Calculated properties

crystal; case; theory; remark; result
amorphous oxide of In and Zn in the atomic ratio 5:1; "O atom (bonded to 4 In; 3.10 Å from the defect) at an O vacancy holding one H (charge +1; as H on metal; the missing O was bonded to 3 In; nearest metals In at 2.0 Å, In at 2.0 Å, In at 2.2 Å, Zn at 3.3 Å and In at 3.6 Å)"; DFT-r2SCAN; "such values missed their lab check; a learned potential made the glass"; "quadrupole coupling C_Q of ¹⁷O -1.95 MHz; field-gradient asymmetry η 0.68"
amorphous In-Ga-Zn oxide (In:Ga:Zn = 1:3:6); "O atom (bonded to 2 Ga and 1 Zn; 2.84 Å from the defect) at interstitial H (charge -1; as H on metal; nearest metals Zn at 1.6 Å, In at 2.2 Å, Zn at 2.6 Å, Ga at 2.7 Å and Ga at 3.1 Å)"; HSE06 on r2SCAN geometries; "such values missed their lab check; a learned potential made the glass; usually not the lowest form at this charge; includes a lasting rearrangement of the glass"; quadrupole coupling C_Q of ¹⁷O 5.78 MHz
amorphous oxide of In and Ga in the atomic ratio 1:2; "O atom (bonded to 3 Ga; 3.27 Å from the defect) at interstitial H (charge -1; as a hydroxyl; nearest metals Ga at 2.5 Å, Ga at 2.6 Å, In at 2.8 Å, In at 3.0 Å and In at 3.1 Å)"; LAK on r2SCAN geometries; "such values missed their lab check; a learned potential made the glass; metals trap two of the electrons, and in HSE06 such forms are almost never as stable as charge +1; includes a lasting rearrangement of the glass"; quadrupole coupling C_Q of ¹⁷O -3.12 MHz
amorphous oxide of In and Ga in the atomic ratio 1:5; "O atom (bonded to 2 In and 1 Ga; 2.88 Å from the defect) at an O vacancy with one H 2.8 Å away (charge -1; as H on metal; the missing O was bonded to 3 Ga; the metals nearest to the vacant site are Ga at 1.5 Å, Ga at 1.7 Å, Ga at 2.2 Å, Ga at 3.2 Å and Ga at 3.3 Å)"; HSE06 on r2SCAN geometries; "such values missed their lab check; a learned potential made the glass; metals trap two of the electrons, and in HSE06 such forms are almost never as stable as charge +1"; quadrupole coupling C_Q of ¹⁷O 6.49 MHz